A Si atom (in a molecule with no bond to the surface; bonded to 3 O and C) of intact adsorbed Si(nPr)(OMe)3 on amorphous SiO2 with a surface OH density of 4.1 nm⁻² (at a coverage of 0.69/nm²) was studied in PBEsol ΔSCF on r2SCAN+rVV10 geometries (remark: not checked against measurements; one small patch, and a learned potential made the glass; the surface is metastable, as it has a lower form), where its core-level Si 2p3/2 binding-energy shift (relative to Si bonded to 3 O and C in gaseous Si(nPr)(OMe)3) equals 0.29 eV.

The reaction Al* + 3 F* + 2 PMe3(g) → Al vacancy + AlF3(PMe3)2(g) at a top Al atom (originally bonded to 2 O and 2 F) on amorphous Al2O3 with 7.2 F per nm² (1.11 nm² cell) was studied in r2SCAN+rVV10 (remark: not checked against measurements; one patch of a glass that a learned potential made; the surface is metastable, as it has a lower form), where its net reaction energy per atom removed equals 0.99 eV.

An ordered monolayer of the carboxylic acid C3H6O2 (R-COOH → RCOO* + H*, R = ethyl, H* on a surface anion) on pristine (-111) facet of monoclinic-phase HfO2 (packing density 2.29 molecules/nm², 1 per supercell) was studied in optB88-vdW on rev-vdW-DF2 geometries (remark: not checked against measurements), where its SAM formation energy per molecule vs the unfunctionalized surface and gas-phase precursor (negative if exothermic) equals -2.81 eV.

C_i near the SiO2/4H-SiC interface, polar (0001) and (000-1) faces (6.8 Å into the 4H-SiC from interface 1, the Si face, (0001), of 4H-SiC against SiO2, bonded to 1 C + 2 Si at charge +2, bonded to 1 C + 3 Si at charge -2) was studied in HSE06 (remark: one site in one model; this method missed its lab check), where its defect level (+1/0) above EV of 4H-SiC equals 1.70 eV, its ε(+1/0) relative to the conduction band minimum of 4H-SiC, measured downward equals 1.44 eV, its ε(+1/0) − E_VBM, a-SiO2 equals 3.77 eV, its energy from the +1/0 transition level up to the amorphous SiO2 CBM equals 3.70 eV, its defect level (0/-1) above EV of 4H-SiC equals 2.39 eV and its ε(0/-1) relative to the conduction band minimum of 4H-SiC, measured downward equals 0.75 eV.

Within RPBE//rev-vdW-DF2, CHCHCHCO* → CHCHCH* + CO* on Rh(211) is found to have an activation energy (Ea) relative to the adsorbed reactant state of 0.14 eV.

Within B3LYP-D4/C-PCM with 12 explicit outer waters, aqueous [BiF2(OH)(H2O)2] (square pyramidal, singlet) is found to have a mean distance from bismuth to the coordinated fluorine atoms of 2.224 angstrom, a mean bond length ⟨Bi–OH⟩ of 2.120 angstrom, an average Bi–O distance to the coordinated water molecules of 2.529 angstrom, a number of solute–outer water hydrogen bonds with the solute as donor of 5 and a nHB accepted from outer-shell waters of 5.

Within r2SCAN-D4/SMD//B3LYP-D4, the aqueous cleavage of the Ti-O bond of TiF3-OTi(OH)3 (a cluster model of TiO2) by H3PO4 (3 further explicit waters, etchant at 1 mol/L, a path on which the metal first binds the new group) (remark: this method missed its lab check; includes the metal's uptake of water; the metal may hold too few waters; forms with a further bridge, which can be much lower, were left out) is found to have a Gibbs energy change ΔG for forming the prereaction complex from the separated reactants at 25 °C of -24.4 kJ mol⁻¹, a relative Gibbs energy of TS1 (Ti-O bond forming and H transfer, 25 °C, separated reactants taken as zero) of -5.1 kJ mol⁻¹, a free energy of intermediate 1 (bond not yet cleaved, new ligand other than water bound to the metal) at 25 °C with respect to the separated reactants of -42.8 kJ mol⁻¹, a G_rel of the 2nd TS (H transfer, 25 °C, reference: reactants at infinite separation) of -32.1 kJ mol⁻¹, a Gibbs free energy of the second intermediate (bond intact, new non-water ligand on the metal) relative to the separated reactants at 25 °C of -32.2 kJ mol⁻¹ and a Gibbs free energy of TS3 (Ti-O bond cleavage) relative to the separated reactants at 25 °C of -1.0 kJ mol⁻¹.

hydrolytic cleavage of the silicon–germanium bond of the SiGe model compound Si(GeH3)(OH)2-GeH3 by H3O⁺ in aqueous acid (3 additional explicit water molecules, 1 M etchant, direct pathway without adduct formation) was studied in r2SCAN-D4/SMD//B3LYP-D4 (remark: this method missed its lab check; in ωB97M-V/SMD it lies below a neighboring minimum, so is no barrier from that side; probably too high, as the hydronium must stay beside the bond), where its relative Gibbs energy of TS2 (2 H transfers, 25 °C, separated reactants = 0) equals 82.8 kJ mol⁻¹.

Within harmonic transition-state theory on rev-vdW-DF2, the reaction Al(C2H5)(EtCp)* → Al(C2H5)* + (EtCp)* on Al/Co-terminated CoAl(110) (remark: this method missed its lab check on barriers; the saddle has no imaginary mode on a rigid slab) is found to have a lg(k_rev/s⁻¹) at 300 °C, site-normalised, unit coverages of 7.9.

Within r2SCAN, a Zn atom (bonded to 4 O; 3.57 Å from the defect) at an O vacancy (charge +2; the missing O was bonded to 3 Ga; nearest metals Ga at 2.3 Å, Ga at 2.3 Å, Ga at 2.6 Å, Ga at 2.8 Å and Ga at 3.5 Å) in amorphous Ga-Zn oxide (Ga:Zn = 5:1) (remark: such values missed their lab check; a learned potential made the glass) is found to have a ⁶⁷Zn NMR quadrupolar coupling parameter C_Q of -30.4 MHz and a quadrupolar asymmetry of 0.80.

Within rev-vdW-DF2, the surface reaction Al(CH3)2Cl2* + RuCl3* ⟶ Ru(CH3)Cl3* + Al(CH3)Cl2* on the Al-terminated RuAl(100) slab (remark: this method missed its lab check; a bond is so stretched that an adsorbate may be little more than its pieces; the barrier may be far too high, as the path may not begin at the reactant's lowest pose; only an estimate, as no saddle converged) is found to have an E_act vs. separately adsorbed reactants of 1.00 eV.

an excess Al atom dissolved in P-doped SiO2 glass with P:Si of 1:8 (+3 charge state, Fermi level at the middle of the gap, averaged over supercells using the most stable site in each) was studied in PBEsol on r2SCAN geometries (remark: not checked against measurements; the glass is a bond-switching model), where its E_sol (ref. bulk Al) equals 2.59 eV and its solution energy referenced to the isolated Al atom equals -1.21 eV.

Within HSE06, a boron–boron defect pair (B_Si–B_Si) in β-N4Si3 (P63/m, #176) (charge -1, spin 1/2, about Cs symmetry, nucleus: N with 2 B at 1.71 to 1.73 Å and 1 Si at 1.81 Å, with the most spin) is found to have a p-orbital spin population in the atom's PAW sphere of 0.547 electrons.

the gas-phase dissociative ionization e⁻ + nBuSH → nBu + SH⁺ + 2 e⁻ (parent molecule: 1-butanethiol) was studied in B2GP-PLYP-D3(BJ)//ωB97X-D3(BJ) (remark: not checked against measurements), where its thermochemical threshold Eth(0 K) equals 13.34 eV.

An O atom (neighbours Ga at 1.94 Å (which has 5 O), In at 2.20 Å (5 O), In at 2.23 Å (6 O); H at 1.81 Å; 1.81 Å from the defect) with the most spin in its sphere at an O vacancy holding two H (charge +1; as two H on metals; the missing O was bonded to 1 In and 2 Ga; nearest metals Ga at 1.8 Å, In at 2.4 Å, In at 3.1 Å, Ga at 3.3 Å and Ga at 3.4 Å) in amorphous In-Ga oxide (In:Ga = 1:2) was studied in LAK on r2SCAN geometries (remark: a learned potential made the glass; this form is never the stable one in HSE06), where its s contribution to the local spin moment in the PAW sphere equals 0.015 electrons and its p-orbital spin population in the atom's PAW sphere equals 0.362 electrons.

An In atom (bonded to 6 O at 2.14 to 2.35 Å) in amorphous InGaZnO4 (cooled at 3 K/ps) (defect-free, quenched sample 4) was studied in r2SCAN with semicore states (remark: such values missed their lab check, which had only other elements; a learned potential made the glass), where its C_Q(¹¹⁵In) equals 161 MHz.